Computed values

formula & symmetry & system & theory & remark & surface energy [J/m2] \\
\hline
(110) Heusler Fe2TiAl surface & - & - & r2SCAN meta-GGA & - & 2.11 \\
(100) orthorhombic BiSn5Se6 surface & No. 38 & - & rev-vdW-DF2 & - & 0.27 \\
(130) tetragonal LaI2F surface & No. 87 & - & r2SCAN+rVV10 & - & 0.09 \\
(001) orthorhombic CdAl2SeS3 surface & No. 62 & - & r2SCAN+rVV10 & - & 0.21 \\
(210) cubic Ca3ZnO surface & No. 221 & - & DFT (PBEsol) & - & 0.82 \\
MnCo10B3 & Fm-3m & (100) surface & r2SCAN meta-GGA & - & 2.59 \\
Si2(CN2)N2 & Aea2 & (110) surface & r2SCAN meta-GGA & perhaps lowered by a distortion & 1.47 \\
(122) monoclinic MnRhPdIn surface & No. 11 & - & r2SCAN meta-GGA & - & 1.57 \\
(11-20) trigonal Mg5TeSe3S surface & No. 156 & - & r2SCAN meta-GGA & - & 0.72 \\
(100) CaAl2O4-II surface & - & - & r2SCAN meta-GGA & - & 1.35 \\
KCdAlP2 & P2/m & (11-1) surface & r2SCAN meta-GGA & - & 0.41 \\
(10-14) rhombohedral LiScTe2 surface & No. 166 & - & r2SCAN meta-GGA & - & 0.31 \\
(010) monoclinic Li2Mo2O7 surface & No. 15 & - & r2SCAN+U+rVV10 & - & 0.43 \\
AgBi4ReO10 & P-1 & (01-1) surface & r2SCAN meta-GGA & perhaps lowered by a distortion & 0.30 \\
(110) monoclinic LiAg23RuSb7O32 surface & No. 5 & - & r2SCAN meta-GGA & perhaps lowered by a distortion & 0.71 \\
(210) cubic Ca6TiO8 surface & No. 225 & - & r2SCAN meta-GGA & - & 1.22 \\